Rb₃NaTl₂Cl₆ (C2/m) by DFT-HSE06 → computed energy band gap 4.65 eV
AlCl5 (Cm) by r²SCAN+rVV10 → conduction-band effective mass at 7° from the normal to the (001) plane 0.47 m0, electron effective mass along the b axis 2.6 m0, electron effective mass along a direction 7° from [100] 5.0 m0